DFT results

CsHgI3 [Pmm2] was studied in HSE06 with spin-orbit coupling, where its αR (CBM, HSE06) equals 0.33 eV Å, its HSE06 single-axis weight of the spin polarisation at the bottom of the conduction band equals 94 %, its overall weight of one spin axis in the CB-edge spin texture with the HSE06 hybrid functional equals 94 %, its valley splitting energy at the top of the valence band with the HSE06 hybrid functional equals 0.000 meV and its HSE06 lowest direct band gap minus fundamental band gap, both including spin–orbit coupling equals 0.00 eV.
InTeI [Cmc21] was studied in HSE06 with spin-orbit coupling, where its αR (CBM, HSE06) equals 0.42 eV Å, its HSE06 single-axis weight of the spin polarisation at the bottom of the conduction band equals 67 %, its overall weight of one spin axis in the CB-edge spin texture with the HSE06 hybrid functional equals 65 %, its valley splitting energy at the top of the valence band with the HSE06 hybrid functional equals 0.000 meV and its HSE06 lowest direct band gap minus fundamental band gap, both including spin–orbit coupling equals 0.01 eV.